- monoclinic hafnia, substitutional sodium impurity at the hafnium site, spin state with total moment 2 μB for defect charge +1 and 1 μB for defect charge 0: r2SCAN meta-GGA (remark: the same atoms are lower as another defect; one charge would lose its carrier to a band) mass-weighted lattice relaxation ΔQ between the +1 and 0 charge states 4.09 amu^½ Å, largest atomic displacement between the +1 and 0 charge states 0.53 Å
- 4H-silicon carbide, substitutional gold impurity at the silicon site, h configuration on the Si sublattice, M(q = -2) = 1 μ_B, M(q = -3) = 0 μ_B: r2SCAN meta-GGA mass-weighted lattice relaxation ΔQ between the -2 and -3 charge states 0.64 amu^½ Å, largest atomic displacement between the -2 and -3 charge states 0.04 Å